First-principles data

| Formula | Symmetry | Case | Functional | N(E$_F$) [states/(eV atom)] |
|---|---|---|---|---|
| Pt2Al3 | P-3m1 | free-standing 2.08 nm thick (0001) film, 20 atomic layers, both faces Al-terminated and cut 0.97 Å above the next Pt layer | r2SCAN | 0.166 |